DFT results

Crystal; Space group; Case; Theory; Remark; Result
WCl5 + SiH4 → W(SiH3)Cl4 + HCl (silylation, gas phase); -; -; ωB97X-D3(BJ); -; "distance between the W and Cl atoms of the reacting bond in the first reactant 2.30 Å; Mayer bond order (MBO) of the reactive W–Cl bond in the first reactant 1.10; W Hirshfeld charge (first reactant) 0.51 e; H–Si bond length (reacting bond, second reactant) 1.48 Å; Mayer bond index for the H-Si bond that reacts in the second reactant 0.96"
amorphous SiO2 with 4.1 OH per nm²; -; "reaction O-H* + HfCl4 → O-HfCl3* + HCl at a full inhibitor layer of pivalic acid (bound by tBuCOOH + OH* → C5H9O2* + H2O; 2.8 per nm²), less one molecule per cell,, 1.45 nm² cell, gas at 10 Pa"; transition-state theory on optB88-vdW//r²SCAN+rVV10; "not checked against measurements; one patch of a glass that a learned potential made; the slab has a lower form; with estimated vibrations"; "k_B T² d ln k/dT for the reaction from the adsorbed state at 250 °C 0.57 eV; common logarithm of the forward reaction rate coefficient (per second, from the adsorbed state) at 250 °C 7.6; log10 k_r (reverse reaction, k_r in s⁻¹) at 250 °C 10.0; Arrhenius activation energy for product desorption into the gas phase at 250 °C 0.39 eV; log10 of the rate coefficient for desorption of the gaseous product in s⁻¹ at 250 °C 11.9; log10 γ (γ = reaction probability per collision) at 250 °C 0.0"
interstitial H in a metal/insulator/metal stack of amorphous SiO2 between Mo(110) electrodes, with 1.8 more O per nm²; -; interface 1, 4.9 Å from the electrode's outer plane, in the amorphous SiO2 film, 8.9×10¹³ /cm²; LAK; one site in one model; "electron transfer to the electrode from the defect (QTAIM/Bader), number of electrons -0.30; Bader charge of the H atom 0.65 e"
Cl-terminated Si(001)-(2×1) except at the reaction site; -; reaction Si2H6(g) → Si2H5* + H* (dissociative adsorption) at the two atoms of one dimer (bare Si and bare Si), in-plane supercell area 2.36 nm²; r²SCAN+rVV10; -; "transition-state interatomic distance of the Si–Si bond made in the reaction 2.92 Å; d(H–Si) at the TS (bond formed) 1.59 Å; TS bond length of the Si–H bond that is cleaved 1.75 Å; minimum possible magnitude of the imaginary frequency at the saddle point 129 cm-1"
RuO3 adsorbed on Ru(0001) precovered with 5.9 N per nm²; -; 1.02 nm² cell; rev-vdW-DF2; -; "net Bader charge of the adsorbate -0.83 e; change in work function due to adsorption 0.29 eV; highest-frequency harmonic mode of the adsorbate 939 cm-1"
a-InGaZnO4 obtained at a quenching rate of 3 K ps⁻¹; -; "O atom (bonded to 2 Ga and 2 Zn; 3.43 Å from the defect) at interstitial H (charge -1; as a hydroxyl; nearest metals Ga at 2.4 Å, Ga at 2.5 Å, Zn at 2.5 Å, Ga at 2.6 Å and In at 2.7 Å)"; LAK on r²SCAN geometries; "such values missed their lab check; a learned potential made the glass; metals trap two of the electrons, and in HSE06 such forms are almost never as stable as charge +1; includes a lasting rearrangement of the glass; the sign means little, as η is near 1"; ¹⁷O QCC (C_Q) 2.40 MHz
bare (100) face of TiN; -; "bis(ethylcyclopentadienyl)ruthenium adsorbed on a full inhibitor layer of benzenethiol (bound by PhSH → C6H5S* + ½ H2; 2.8 per nm²), less one molecule per cell,, in-plane cell area 1.78 nm²"; optB88-vdW//r²SCAN+rVV10; "not checked against measurements; its electronic state is in doubt"; molecular adsorption energy (negative if bound) -1.08 eV
bare molybdenum(110) versus amorphous HfO2, OH coverage 6.7 nm⁻²; -; "initial uptake of tetrakis(dimethylamido)hafnium after the inhibitor butylphosphonic acid (100 Pa; a layer with a one-molecule gap in each cell wherever it stays), precursor partial pressure 10 Pa"; transition-state theory on optB88-vdW//r²SCAN+rVV10 (no better than guessing on published processes); "r2SCAN+rVV10 missed its lab check on sticking probabilities; first steps on ideal surfaces, not a film's selectivity; one patch of a glass that a learned potential made; this approach missed its lab check on selectivity; uptake on HfO2 may be too high; uptake on Mo(110) may be too low"; "log10 of the uptake rate ratio of Mo(110) to HfO2 at 150 °C -46.1; log10 of the uptake rate ratio of Mo(110) to HfO2 at 250 °C -38.9"
clean (111) facet of Cu2O; -; ordered monolayer of C6H6O (R-OH → RO* + H*, R = phenyl, H* on a surface anion); r²SCAN+rVV10 on rev-vdW-DF2 geometries; "not checked against measurements; a non-stoichiometric surface may be more stable; a small difference, which magnifies errors; at one density or more, not every molecule is bonded to the surface; at one density or more, protons moved, so the layer isn't quite the equation's product; at one density or more, includes a rearrangement of the surface"; differential reaction energy per molecule from 3.23 to 4.84 molecules/nm² (negative = favorable) -1.0 eV
H⁺ fragment ion production via e⁻ + TiH3 → TiH2 + H⁺ + 2e⁻ in the gas phase; -; -; CCSD(T)//ωB97X-D3(BJ); not checked against measurements; thermochemical threshold E_th(0 K) 16.25 eV
surface reaction SiH3N(CH3)2(a) → N(CH3)2(a) + SiH3(a) over Si-terminated IrSi(011) (axes b < a < c); -; -; harmonic transition-state theory on optB88-vdW//rev-vdW-DF2; "the same calculation in rev-vdW-DF2 missed its lab check on barriers; it probably has a faster way to split; only an estimate, as no saddle converged"; "log10 of the site-normalized backward rate constant in s⁻¹ at unit coverages, 300 °C 2.9; log10 of the reaction probability per incident gas molecule at 300 °C 0.0"
reaction TaCp(CO)2* → TaCp(CO)* + CO* on Al-terminated Al3Ta(110); -; -; r²SCAN+rVV10//rev-vdW-DF2; the same calculation in rev-vdW-DF2 missed its lab check; reaction barrier measured from the adsorbed reactant 0.57 eV
Pt; Fm-3m; step-edge kink (close-packed B step with triangular microfacets) on the (111) facet, unreconstructed, from vicinal (17 19 9), kink spacing 12.5 Å, terrace width 8.0 Å, averaged over Pt atoms with coordination number 9 (cutoff 3.32 Å); DFT-PBEsol; -; "atomic shift from the bulk-truncated position perpendicular to the vicinal plane (positive toward the vacuum) 0.01 Å; average bond length change relative to bulk -0.9 %; centroid of the occupied d-projected DOS with respect to E_F -2.85 eV"
Mg-substituted wurtzite ZnO (66.7% cation-site substitution); -; (0001) film, +2% epitaxial strain, one Mg32Zn16O48 SQS supercell, single-domain state; DFT-r2SCAN; not checked against measurements; "C11 197 GPa; C12 105 GPa; C13 103 GPa; C33 105 GPa; C44 60 GPa"
amorphous Al2O3 with a surface OH density of 7.2 nm⁻²; -; "band of the rock of CH3 bonded to Si (the higher in wavenumber of 2 such; 3 modes per cell) at the reacting site after the step O-H* + SiMe3(NMe2) → O-SiMe3* + HNMe2, 1.1 nm² per periodic cell"; DFT-PBEsol; "not checked against measurements; one small patch, and a learned potential made the glass; the product may have lower forms; rough, from few k-points"; sum of the two in-plane components of the infrared intensity per cell 240 km/mol
monoclinic HfO2; P21/c; F_O–H_i complex, charge 0, at a 3-fold site of O, C1 symmetry, local vibrational mode: the highest of 3; DFT-r2SCAN; -; "harmonic vibrational wavenumber 1441 cm-1; harmonic frequency with the defect's H replaced by D 1035 cm-1"
interstitial H near the interfaces of Hf0.5Zr0.5O2 over SiO2 on Si(001); -; 0.3 Å into the amorphous SiO2 from interface 4, the lower (001) face of Si against SiO2, bonded to 1 O at charge +1, bonded to 1 Si at charge -1; TASK; "one site in one model; a metastable level in HSE06; the same calculation in HSE06 missed its lab check"; (+1/0) charge transition level above the Si VBM 0.72 eV
Sr-substituted m-phase ZrO2 (P21/c) with a Sr cation fraction of 3.12% and a compensating O-vacancy fraction of 1.56%; -; 0% biaxial strain relative to the polar phase's (001) plane, lowest-energy orientation for this phase, one Zr31SrO63 SQS cell; DFT-PBEsol; not checked against measurements; "mean strain-clamped static permittivity, electronic plus ionic 20.7; clamped static out-of-plane κ for the long axis along the film normal and the 2-fold axis in the film plane 17.3; mean high-frequency relative permittivity 5.26; lowest principal static κ at fixed strain 17.0; middle principal static relative permittivity at fixed strain 22.3; highest principal static k value at fixed strain 22.8"
initially clean (100) surface of cubic TaN after 7.8 N per nm² were each replaced by 3 F; -; 0.77 nm² slab cell; r²SCAN+rVV10; "a rebuilt layer, which a real surface needn't reach; r2SCAN+rVV10's magnetism here may be an artefact; the slab may be too thin; the starting surface has a lower form"; "surface work function 5.46 eV; work function shift with respect to the unmodified surface 2.34 eV"
the reaction SiO* → O* + Si* on Si-terminated C54-TiSi2(111); -; -; r²SCAN+rVV10//rev-vdW-DF2; "not checked against measurements; the surface itself rearranges"; Δ_rE for separately adsorbed species -0.20 eV
[In(NH2OH)2(H2O)4]3+ in water; -; "octahedral, singlet, ligand bound by 2 O on N, protonated at amine N ×2; ligand, in any protonation state: hydroxylamine"; B3LYP-D4/C-PCM with 12 explicit outer waters; -; "mean bond length from In to the ligand's O on N 2.173 Å; mean In–O(aqua) distance 2.215 Å; no. of H-bonds donated to outer H₂O 11; total number of HBs accepted from the outer solvating waters 2"
4H-SiC; -; Ba_C, 2b site, CN = 4 (Si), d_avg = 1.88 Å; DFT-r2SCAN; this charge state isn't settled; "nearest-neighbour distance d_NN of Ba (neighbour: Si), charge +4 2.71 Å; off-centre displacement of the Ba atom at charge +4 0.11 Å; nearest-neighbour distance d_NN of Ba (neighbour: Si), charge +1 2.76 Å; off-centre displacement of the Ba atom at charge +1 0.01 Å"
Ir(111)-(2×2) with 0.25 ML of O in fcc sites; -; Cl atom (bonded to 2 Ir of the surface) of reacted SiMeCl3 (split into CH3Cl2Si (on Ir and O) and Cl (on Ir)), adsorbed at an areal density of 0.98/nm²; r²SCAN ΔSCF on r²SCAN+rVV10 geometries; "its lab check passed, but had no case like this; other products may be lower"; binding energy E_b of the chlorine 2p3/2 level with respect to the Fermi energy after calibration to one experimental line 198.08 eV
Si DB backed by three Si atoms near the Si(001)/Al2O3 interface; -; 0.9 Å into the Si from interface 1, the upper (001) face of Si against Al2O3, total charge 0, reaction: Si-H → bare Si + H in a nearby bond; HISS + transition-state theory with a kT/h prefactor; "one path at one site in one model; the same calculation in HSE06 missed its lab check"; "lg(k_f/s⁻¹), ZPE-corrected, at 125 °C -14.5; lg(k_f/s⁻¹), ZPE-corrected, at 400 °C -3.1"